{"formula": "rhombohedral Mo₂NbTaO₁₁", "sg": "R3m, #160", "case": "free-standing 2D crystal, 2-layer-thick film", "xc": "HSE06@PBE", "theoretical direct gap Eg,dir [eV]": 4.101}
{"formula": "monoclinic GaB₂N₂As", "sg": "Cm, #8", "case": "(0 1 0) surface, 9.1 Å thick film", "xc": "LDA", "remark": "doubtful: the cells may differ in a second way, such as a distortion that only some of them made, so their differences needn't come from the stated change", "surface energy γ [J/m²]": -0.07}
{"formula": "orthorhombic magnesium fluoride", "sg": "Imma, #74", "case": "copper replacing magnesium (CuMg), 1 in every 8 substituted", "xc": "PBE", "total magnetic moment per cell [μ_B]": 1, "largest on-site spin moment [μ_B]": 0.742}
{"formula": "tetragonal Cu₂Pt", "sg": "I4/mmm, #139", "case": "neutral platinum vacancy (VPt), 27 atoms/cell", "xc": "PBEsol", "electronic density of states near the Fermi level (within about 0.4 eV) [states/eV per atom]": 0.491}
{"formula": "Hf2Nb4B3C2", "sg": "C2", "xc": "PBE", "theoretical VBM–CBM gap [eV]": 0.00}
{"formula": "orthorhombic CoW₂B₂", "sg": "Immm, #71", "case": "(1 0 0) surface, 4.7 Å thick film", "xc": "PBEsol", "nearest-neighbor distance averaged over all atoms [Å]": 2.047, "slab thickness d between the centres of the outermost atoms [Å]": 3.085, "minimum distance between any two atoms [Å]": 1.814}
{"formula": "monoclinic Al₂Ga₃InN₆", "sg": "Cm, #8", "case": "neutral nitrogen vacancy (VN) (next to 1 Al, 1 Ga and 2 In), 36-atom supercell, referenced to the pure elements", "xc": "PET-OMat-S+D3(BJ) (machine-learned potential)", "energy of formation [eV]": 1.79}
{"formula": "rhombohedral GaIn₂ScO₆", "sg": "R3, #146", "case": "neutral indium on the scandium site (InSc), 40-atom supercell, referenced to the pure elements", "xc": "PW91", "remark": "doubtful: it includes the strain energy of another functional's geometry", "energy of formation [eV]": 5.37}
{"formula": "Cd2SeTe", "sg": "Cm", "case": "Sb substituting for Se (site 3 of 3), 16.7% Sb", "xc": "HSE06", "remark": "doubtful: the moment doesn't fit the electron count, so bands are partly filled on this k-mesh", "theoretical width of the largest electronic gap close to EF [eV]": 0.816, "theoretical HOMO-LUMO energy gap ΔEHL [eV]": 0.000, "total magnetic moment per cell [μ_B]": 0.501, "largest on-site spin moment [μ_B]": 0.113}
{"formula": "tetragonal ordered Mg₀.₅Cd₀.₅Te", "sg": "I4̄2d, #122", "xc": "LDA", "second-order elastic constant C44 [GPa]": 18.38, "ν_VRH": 0.362, "polycrystalline longitudinal sound velocity [km/s]": 3.510, "polycrystalline transverse sound velocity [km/s]": 1.634, "Debye temperature (elastic) [K]": 170.8}
{"formula": "orthorhombic Pb₂AuPdNa₂", "sg": "F222, #22", "xc": "PBE", "remark": "doubtful: it includes the strain energy of another functional's geometry", "mixing enthalpy with respect to Fmmm NaAuPb and Fmmm NaPdPb [meV/atom]": -5.196}
{"formula": "CoGa", "case": "(110) film, about 12 Å thick, with Ti for the outermost Ga", "xc": "r2SCAN", "work function Φ [eV]": 4.78}